First-principles data

With HSE06, we obtain for Li_Ga-Mn_Ga in hexagonal gallium nitride (charge -2, spin 2, about Cs symmetry, nucleus: Mn with 4 N at 1.85 to 2.04 Å, part of the defect and with the most spin) (remark: transition-metal guests' couplings missed their lab check; the orbital term is left out, and may be large) an isotropic ⁵⁵Mn HFC a_iso of -111 MHz and a uniaxial hyperfine parameter b of manganese-55 (defined by A∥ = a + 2b) of -20.7 MHz.